Simulation summary

With rMS-RPBEl, we obtain for HfIn2 (space group P4/mmm) a N(E) within ~0.4 eV of EF of 0.686 states/eV per atom.

With HSE06, we obtain for the neutral point defect V_Sn in BaAlSnH (space group P3m1) (36 atoms per supercell) (remark: doubtful) a net magnetic moment of the simulation cell (spin only) of 0.500 μ_B and a largest local magnetic moment (spin contribution) of 0.023 μ_B.

Calculations on a (110)-oriented surface of zircon scandium vanadate (7.2 Å thick) with r²SCAN yield an IP of 8.0 eV.

Calculations on a (11-20)-oriented surface of LiSrP (space group P6_3/mmc) (10.9 Å thick) with r²SCAN yield a calculated Eg of 1.3 eV.